Calculated properties

Task: estimate the PBE0-D3(BJ)/SMD//B3LYP-D4 result for the aqueous cleavage of the Hf-O bond of HfF3-OSi(OH)3 (a cluster model of a silicate of Hf) by water (3 extra explicit H2O, pure water, hydrolysis reaction) (remark: this method missed its lab check; rough, as its top isn't a saddle; the metal has fewer neighbors than in many solids, so may react far more easily than its film; the metal may hold too few waters; ωB97M-V's barriers on metals are below measured ones; forms with a further bridge, which can be much lower, were left out).
Answer: Gibbs energy barrier at 25 °C (largest rise from the reactants or any minimum reached first) 60.2 kJ/mol and log10 of the Eyring rate per bond in s⁻¹ (25 °C, in pure water) 2.3

Q: What does r2SCAN-D4//ωB97X-D3(BJ) give for the gas-phase dissociation ZrCl3(OPh) → ZrCl2(OPh) + Cl (remark: not checked against measurements)?
A: The bond dissociation energy at 0 K is 5.01 eV.